DFT results

hydroxylated rutile-SnO2(110) carrying 4.7 terminal OH nm⁻² and 4.7 bridging OH nm⁻², reaction O-SnMe(NMe2)2* + H2O → O-SnMe(NMe2)(OH)* + HNMe2 (co-reactant's ligand exchange; following O-H* + SnMe(NMe2)3 → O-SnMe(NMe2)2* + HNMe2; the grafted Sn is bonded to one O and one OH of the surface), in-plane supercell area 1.29 nm² / rev-vdW-DF2//r2SCAN+rVV10 (remark: not checked against measurements; sensitive to the slab's thickness) / adsorption energy before reaction (negative if bound) -0.69 eV / reaction energy (from the separated reactants to the separated products) -0.40 eV
fluorinated beta-Ga2O3(010), 11.6 F/nm², ligand transfer F* + Ga(NMe2)3 → NMe2* + GaF(NMe2)2, which hands NMe2 to a top Ga atom (originally bonded to 3 F and 2 O), 1.37 nm² slab cell / rev-vdW-DF2//r2SCAN+rVV10 (remark: not checked against measurements; the surface is metastable, as it has a lower form) / adsorption energy before reaction (negative if bound) -3.37 eV / reaction energy (from the separated reactants to the separated products) -1.26 eV / reaction energy (from the separated reactants to the adsorbed products, before desorption) -3.27 eV / desorption energy of the gaseous product 2.01 eV
amorphous AlOF, ligand transfer F* + AlH(CH3)2 → H* + AlF(CH3)2, which hands H to a top Al atom (originally bonded to 4 F and 2 O), 1.39 nm² cell / RPBE//r2SCAN+rVV10 (remark: not checked against measurements; one site of one small amorphous model; the starting site has a lower form) / adsorption energy before reaction (negative if bound) -0.81 eV / reaction energy (from the separated reactants to the adsorbed products, before desorption) -0.57 eV / reaction energy (from the separated reactants to the separated products, in the surface's lowest form found) -0.07 eV
otherwise H-terminated Si(001)-(2×1), reaction H2S(g) → SH* + H* (dissociative adsorption) at neighbouring atoms of two dimers in one row (bare Si and bare Si), in-plane supercell area 2.36 nm² / RPBE//r2SCAN+rVV10 (remark: not checked against measurements) / adsorption energy before reaction (negative if bound) 0.04 eV / reaction energy (from the separated reactants to the product) -2.42 eV
α-cristobalite SiO2(101) slab with 4.9 single Si–OH groups per square nanometer of surface, reaction O-Si(NMe2)3* + H2O → O-Si(NMe2)2(OH)* + HNMe2 (co-reactant's ligand exchange; following O-H* + Si(NMe2)4 → O-Si(NMe2)3* + HNMe2; the grafted Si is bonded to one O of the surface), A_cell = 1.63 nm² / rev-vdW-DF2//r2SCAN+rVV10 (remark: not checked against measurements) / adsorption energy before reaction (negative if bound) -0.67 eV / reaction energy (from the separated reactants to the separated products) -0.28 eV / reaction energy (from the separated reactants to the separated products, at the best site found) -0.53 eV / reaction energy (from the separated reactants to the adsorbed products, before desorption) -0.66 eV / desorption energy of the gaseous product 0.39 eV
hydroxylated wurtzite ZnO(10-10), with 3.0 terminal OH, 3.0 bridging OH and 3.0 H2O per nm², reaction O-H* + SiH2(NEt2)2 → O-SiH2(NEt2)* + HNEt2 (first ligand exchange), 1.34 nm² cell / HSE06-D3(BJ)//r2SCAN+rVV10 (remark: not checked against measurements) / adsorption energy before reaction (negative if bound) -0.85 eV / reaction energy (from the separated reactants to the separated products) 0.18 eV / reaction energy (from the separated reactants to the separated products, at the best site found) -1.01 eV
H/Ge(100)-(2×1) with H-Ge-Ge-H dimers, etch step (*Ge)2(*GeH)Ge(NH2) + HCl(g) → (*Ge)2GeCl(NH2) + *GeH2 (HCl breaking the Ge-Ge dimer bond), A_cell = 1.28 nm² / HSE06-D3(BJ)//r2SCAN+rVV10 (remark: not checked against measurements; a proton is already shared or passed in the adsorbed state) / adsorption energy before reaction (negative if bound) -1.00 eV
β-Si3N4(0001) with 6.0 NH2 and 6.0 NH per nm², reaction N-Si(SiCl3)Cl2* + N2H4 → N-Si(SiCl3)Cl(NHNH2)* + HCl (co-reactant's ligand exchange; following N-H* + Si2Cl6 → N-Si(SiCl3)Cl2* + HCl; the grafted Si is bonded to one NH of the surface; SiCl3 = trichlorosilyl), 1.50 nm² cell / HSE06-D3(BJ)//r2SCAN+rVV10 (remark: not checked against measurements) / adsorption energy before reaction (negative if bound) -0.72 eV / reaction energy (from the separated reactants to the separated products) 0.40 eV / reaction energy (from the separated reactants to the separated products, at the best site found) 0.22 eV / reaction energy (from the separated reactants to the adsorbed products, before desorption) -0.67 eV / desorption energy of the gaseous product 1.07 eV
hydroxylated (0001) surface of α-Al2O3 with a bridging OH density of 15.3 nm⁻², reaction (O)2Al(OiPr)* + H2O → (O)2Al(OH)* + iPrOH (co-reactant's ligand exchange; following O-H* + AlMe2(OiPr) → O-AlMe(OiPr)* + CH4 and then O-H* + O-AlMe(OiPr)* → (O)2Al(OiPr)* + CH4; the grafted Al is bonded to two O and one OH of the surface), in-plane supercell area 1.37 nm² / ωB97M-V//r2SCAN+rVV10 (remark: not checked against measurements) / adsorption energy before reaction (negative if bound) -0.74 eV / reaction energy (from the separated reactants to the separated products) 0.17 eV / reaction energy (from the separated reactants to the adsorbed products, before desorption) 0.00 eV / desorption energy of the gaseous product 0.18 eV
LiF(100) surface, ligand transfer F* + SiH2Cl2 → Cl* + SiH2FCl, which hands Cl to a top Li atom (originally bonded to 5 F), 1.18 nm² slab cell / rev-vdW-DF2//r2SCAN+rVV10 (remark: not checked against measurements) / adsorption energy before reaction (negative if bound) -0.25 eV / reaction energy (from the separated reactants to the separated products) -0.05 eV / reaction energy (from the separated reactants to the adsorbed products, before desorption) -0.38 eV / desorption energy of the gaseous product 0.32 eV
surface-fluorinated bixbyite In2O3(111) (F coverage: 3.4 atoms/nm²), ligand transfer F* + HBr → Br* + HF, which hands Br to a top In atom (originally bonded to 3 O and 3 F), 1.78 nm² slab cell / rev-vdW-DF2//r2SCAN+rVV10 (remark: not checked against measurements; the reagent may bind far more strongly at the surface's O) / adsorption energy before reaction (negative if bound) -0.19 eV
pristine NiO(100) surface, etch step CH2F2(g) → CH2F (on 1 Ni and 1 O) + F (on 1 Ni) (CH2F2 breaking its C-F bond), 1.38 nm² slab cell / RPBE//r2SCAN+rVV10 (remark: not checked against measurements; no Hubbard U) / adsorption energy before reaction (negative if bound) 0.28 eV / reaction energy (from the separated reactants to the product) 0.45 eV
bare Nb(110), reaction WCl5 → WCl4* + Cl* (dissociative adsorption), 1.23 nm² cell / RPBE//r2SCAN+rVV10 (remark: not checked against measurements) / adsorption energy before reaction (negative if bound) -4.90 eV
uncovered Cu(110) surface, etch step CHF3(g) → CHF2 (on 2 Cu) + F (on 2 Cu) (CHF3 breaking its C-F bond), 1.08 nm² slab cell / rev-vdW-DF2//r2SCAN+rVV10 (remark: not checked against measurements) / adsorption energy before reaction (negative if bound) -0.13 eV / reaction energy (from the separated reactants to the product) -0.26 eV
surface-fluorinated bixbyite Y2O3(111) (F coverage: 3.1 atoms/nm²), ligand transfer F* + Al(CH3)3 → CH3* + AlF(CH3)2, which hands CH3 to a top Y atom (originally bonded to 3 O and 3 F), 1.94 nm² slab cell / ωB97M-V//r2SCAN+rVV10 (remark: not checked against measurements; the reagent may bind far more strongly at the surface's O) / adsorption energy before reaction (negative if bound) -1.76 eV
SnF4(001), ligand transfer F* + BCl3 → Cl* + BFCl2, which hands Cl to a top Sn atom (originally bonded to 6 F; already with 1 Cl in place of as many F), 1.65 nm² cell / rev-vdW-DF2//r2SCAN+rVV10 (remark: not checked against measurements) / adsorption energy before reaction (negative if bound) -0.21 eV / reaction energy (from the separated reactants to the adsorbed products, before desorption) 0.16 eV / reaction energy (from the separated reactants to the separated products, in the surface's lowest form found) -0.02 eV
Si0.5Ge0.5(100)-(2×1), with one F on each dimer atom, etch step (*GeF)(*Si)2SiF + HF(g) → (*Si)2SiF2 + *GeHF (HF breaking the Si-Ge dimer bond), at the Si that starts bonded to F at 1.60, Si at 2.35, Si at 2.36 and Ge at 2.47 Å, whose 2.47 Å bond breaks, 1.22 nm² cell / RPBE//r2SCAN+rVV10 (remark: not checked against measurements; one random arrangement of the alloy) / adsorption energy before reaction (negative if bound) -0.13 eV
(-111) face of β-ZrF4, ligand transfer F* + Ga(NMe2)3 → NMe2* + GaF(NMe2)2, which hands NMe2 to a top Zr atom (originally bonded to 6 F), 1.80 nm² slab cell / r2SCAN+rVV10 (remark: not checked against measurements) / adsorption energy before reaction (negative if bound) -1.64 eV / reaction energy (from the separated reactants to the separated products) 0.07 eV / reaction energy (from the separated reactants to the adsorbed products, before desorption) -1.07 eV / desorption energy of the gaseous product 1.14 eV
pristine GaN(10-10) surface, reaction NH3 → NH2* + H* (dissociative adsorption), in-plane supercell area 0.99 nm² / r2SCAN+rVV10 (remark: not checked against measurements) / adsorption energy before reaction (negative if bound) -1.64 eV / reaction energy (from the separated reactants to the product) -1.67 eV / reaction energy (from the separated reactants to the product, at the best site found) -2.14 eV
H-passivated InN(0001) (2×2) surface with N adatoms, reaction B(C2H5)3(g) + H* → B(C2H5)2* + C2H6(g) (exchange with a surface group; the molecule's C atom bonds to the surface group's H atom, and the rest of the molecule stays on the surface) at a surface N adatom, in-plane supercell area 1.30 nm² / rev-vdW-DF2//r2SCAN+rVV10 (remark: not checked against measurements) / adsorption energy before reaction (negative if bound) -1.29 eV / reaction energy (from the separated reactants to the separated products) -1.35 eV / reaction energy (from the separated reactants to the adsorbed products, before desorption) -1.61 eV / desorption energy of the gaseous product 0.26 eV
NH2/OH/NH-terminated a-Si2N2O (1.7, 3.4 and 3.4 groups/nm², respectively), etch step (*NH)(*O)Si(OH)2 + H2O(g) → (*NH)Si(OH)3 + *OH (H2O breaking the Si-O back bond; once the site has reacted with 1 H2O), Si center with bond distances of 1.62, 1.63 and 1.66 Å to O and 1.71 Å to N before reaction, 1.66 Å bond cleaved, 1.18 nm² simulation cell / rev-vdW-DF2//r2SCAN+rVV10 (remark: not checked against measurements; one patch of a glass that a learned potential made; one site of one small amorphous model; the surface is metastable, as it has a lower form) / adsorption energy before reaction (negative if bound) -0.73 eV / reaction energy (from the separated reactants to the product, at the best site found) -0.22 eV
hydroxylated m-ZrO2(-111) surface with 2.3 nm⁻² terminal OH, 2.3 nm⁻² bridging OH and 2.3 nm⁻² H2O, reaction O-H* + WF6 → O-WF5* + HF (first ligand exchange), A_cell = 1.33 nm² / RPBE//r2SCAN+rVV10 (remark: not checked against measurements) / adsorption energy before reaction (negative if bound) 0.73 eV / reaction energy (from the separated reactants to the separated products) 0.35 eV / reaction energy (from the separated reactants to the separated products, at the best site found) 0.16 eV / reaction energy (from the separated reactants to the adsorbed products, before desorption) 0.09 eV / desorption energy of the gaseous product 0.26 eV
clean GaAs(001)-β2(2×4), reaction AsH2C(CH3)3(g) → AsHC(CH3)3* + H* (dissociative adsorption) at the two atoms of one dimer (bare As and bare As), first-layer dimer, supercell area 2.55 nm² / r2SCAN+rVV10 (remark: not checked against measurements; the adsorbed state is at another site) / adsorption energy before reaction (negative if bound) -1.16 eV
clean GaN(10-10) surface with one substitutional magnesium atom at the nearest like top-layer site not directly bonded to the reacting site, reaction Ga(CH3)3(g) → Ga(CH3)2* + CH3* (dissociative adsorption; Ga(CH3)2 goes to the N atom and CH3 to the Ga atom) at two bonded surface atoms (bare Ga and bare N), in-plane supercell area 1.32 nm² / RPBE//r2SCAN+rVV10 (remark: not checked against measurements) / adsorption energy before reaction (negative if bound) -0.43 eV / reaction energy (from the separated reactants to the product) -1.08 eV
amorphous HfO2 (6.7 F nm⁻²), ligand transfer F* + AlCl3 → Cl* + AlFCl2, which hands Cl to a top Hf atom (originally bonded to 5 F and 1 O), 1.19 nm² slab cell / r2SCAN+rVV10 (remark: not checked against measurements; one patch of a glass that a learned potential made; the surface is metastable, as it has a lower form) / adsorption energy before reaction (negative if bound) -2.24 eV / reaction energy (from the separated reactants to the separated products) 0.01 eV / reaction energy (from the separated reactants to the adsorbed products, before desorption) -2.12 eV / desorption energy of the gaseous product 2.13 eV
pristine InP(110) surface, reaction H2O → OH* + H* (dissociative adsorption), in-plane supercell area 1.47 nm² / RPBE//r2SCAN+rVV10 (remark: not checked against measurements) / adsorption energy before reaction (negative if bound) -0.49 eV / reaction energy (from the separated reactants to the product) 0.80 eV / reaction energy (from the separated reactants to the product, at the best site found) -0.06 eV
AlN(10-10) surface with one OH bonded to each topmost Al atom and one H to each topmost N atom, reaction O-H* + ZnEt2 → O-ZnEt* + C2H6 (first ligand exchange), A_cell = 0.93 nm² / RPBE//r2SCAN+rVV10 (remark: not checked against measurements) / adsorption energy before reaction (negative if bound) 0.57 eV / reaction energy (from the separated reactants to the separated products) -0.82 eV / reaction energy (from the separated reactants to the adsorbed products, before desorption) -0.62 eV / desorption energy of the gaseous product -0.20 eV
MgF2(110) surface, ligand transfer F* + Al(C2H5)3 → C2H5* + AlF(C2H5)2, which hands C2H5 to a top Mg atom (originally bonded to 5 F), 1.58 nm² slab cell / r2SCAN+rVV10 (remark: not checked against measurements) / adsorption energy before reaction (negative if bound) -1.91 eV / reaction energy (from the separated reactants to the separated products) 1.67 eV / reaction energy (from the separated reactants to the adsorbed products, before desorption) -1.15 eV / desorption energy of the gaseous product 2.83 eV / reaction energy (from the separated reactants to the separated products, in the surface's lowest form found) 1.37 eV
amorphous Ta2O5 with 4.7×10¹⁴ OH/cm², reaction O-Zr(NMe2)3* + H2O → O-Zr(NMe2)2(OH)* + HNMe2 (co-reactant's ligand exchange; following O-H* + Zr(NMe2)4 → O-Zr(NMe2)3* + HNMe2; the grafted Zr is bonded to two O and one OH of the surface), in-plane supercell area 1.27 nm² / r2SCAN+rVV10 (remark: not checked against measurements; one patch of a glass that a learned potential made; the reference surface relaxed to a lower form; the starting fragment isn't quite the equation's) / adsorption energy before reaction (negative if bound) -0.79 eV / reaction energy (from the separated reactants to the separated products, at the best site found) -0.69 eV